Computed values

4H-carborundum, O_C–H_i complex, 4H polytype, charge 0, spin 1/2, on the quasi-cubic site of C, about C1 symmetry, nucleus: Si with 4 C at 1.86 to 1.89 Å, 2.93 Å from the atom with the most spin by r²SCAN on HSE06 geometries (remark: this charge is never the stable one; the isotropic part lacks core polarization) -> ²⁹Si isotropic hyperfine coupling constant -23.0 MHz, anisotropic HF interaction constant b for ²⁹Si (defined by A∥ = a + 2b) -2.28 MHz
the gas-phase dissociative electron attachment e⁻ + AlH2(NH2) → AlH2 + NH2⁻ by CCSD(T)//ωB97X-D3(BJ) (remark: not checked against measurements) -> thermochemical threshold Eth(0 K) 3.95 eV
Fd-3m germanium host with thallium impurities at 3.12% occupancy of the Ge site (1.4×10²¹ cm⁻³), periodic charge-neutral doping, pristine r2SCAN lattice constants, SOC not included, using the L-valley conduction band edge by LAK on r²SCAN geometries (remark: the same calculation in HSE06 missed its lab check) -> computed change in Eg with doping (host-like valence edge to host-like conduction edge) -0.202 eV
the reaction NiO(Me-amd)* → Ni(Me-amd)* + O* on Ni(111), Me-amd: N,N'-dimethylacetamidinate by rev-vdW-DF2 -> breaking Ni-O bond distance at the TS 2.39 Å, imaginary frequency of the transition state (magnitude, rigid slab) 83 cm^-1, net Bader charge of the adsorbate at the transition state -0.96 e, zero-point energy correction to the forward activation energy 0.02 eV
C (Fd-3m), intrinsic stacking fault on (111), under 2% tensile biaxial strain in the plane by HSE06 on r²SCAN geometries (remark: not checked against measurements) -> fault energy per unit area 426 mJ/m²
polar o-phase of Hf0.5Zr0.5O2 (Pca2₁), epitaxially strained to the (111) plane of the polar phase at -2% biaxial strain, in its own lowest-energy orientation, single Hf16Zr16O64 SQS by r²SCAN+rVV10 (remark: not checked against measurements) -> total energy difference with respect to the Pca2_1 ferroelectric film -0.3 meV per formula unit
amorphous Ga-Zn oxide (Ga:Zn = 1:5), Zn atom (bonded to 5 O at 1.95 to 2.28 Å), defect-free, quenched sample 1 by r²SCAN with semicore states (remark: such values missed their lab check; a learned potential made the glass) -> ⁶⁷Zn quadrupole coupling constant (C_Q) -26.5 MHz
pristine Mo(110) against AlN(0001) whose top-layer Al atoms carry NH2 (75%) or NH3 (25%), initial uptake of MoO2Cl2 after the inhibitor 3-hexyne (100 Pa; a layer with a one-molecule gap in each cell wherever it stays), precursor partial pressure 10 Pa by transition-state theory on rev-vdW-DF2//r²SCAN+rVV10 (no better than guessing on published processes) (remark: this method missed its lab check on sticking probabilities; first steps on ideal surfaces, not a film's selectivity; the limits are for a further step that takes 1 s or no time; this approach missed its lab check on selectivity; uptake on AlN is rough; uptake on Mo(110) may be too high) -> lower limit of log10 of the uptake-rate ratio Mo(110)/AlN at 250 °C 3.9, lower limit of log10 of the uptake-rate ratio Mo(110)/AlN at 400 °C 4.4, lower limit of log10 of the uptake-rate ratio Mo(110)/AlN at 550 °C 4.6, upper bound on log10 of the uptake-rate ratio, Mo(110) to AlN, at 250 °C 7.1, upper bound on log10 of the uptake-rate ratio, Mo(110) to AlN, at 400 °C 6.8, upper bound on log10 of the uptake-rate ratio, Mo(110) to AlN, at 550 °C 6.6
reaction Si2* → 2 Si* on Si-terminated TaSi2(10-12) by harmonic transition-state theory on optB88-vdW//rev-vdW-DF2 (remark: the same calculation in rev-vdW-DF2 missed its lab check on barriers; the surface itself rearranges; the saddle has no imaginary mode on a rigid slab) -> 200 °C forward rate constant, log10(k/s⁻¹) 5.1, 300 °C forward rate constant, log10(k/s⁻¹) 6.5, 400 °C forward rate constant, log10(k/s⁻¹) 7.4
second intermediate in the aqueous cleavage of the Si-N bond of SiF-NH at a corner of the cage Si4(NH)6, whose other corners bear H (a cluster model of silicon nitride) by OH⁻, 3 further explicit waters, etchant at 1 mol/L, associative path; at this point: adduct by ωB97M-V/SMD//B3LYP-D4 -> Si-N Wiberg bond order (bond to the leaving group) 0.40, intrinsic atomic orbital partial charge on the central silicon atom 1.80 e, IAO charge on the leaving N -0.98 e, new-bond Si–O Wiberg index 0.73
reaction W((CH3)3CN)(N(CH3)2)* → W((CH3)3CN)* + N(CH3)2* on W(110) by harmonic transition-state theory on r²SCAN+rVV10//rev-vdW-DF2 (remark: the same calculation in rev-vdW-DF2 missed its lab check on barriers) -> 200 °C forward rate constant, log10(k/s⁻¹) -0.4, 300 °C forward rate constant, log10(k/s⁻¹) 2.0, 400 °C forward rate constant, log10(k/s⁻¹) 3.6
Al2Y (#227), Al_i center by RPBE (remark: not checked against measurements) -> effective energy of formation of the defect at 300 °C, stoichiometric crystal 3.58 eV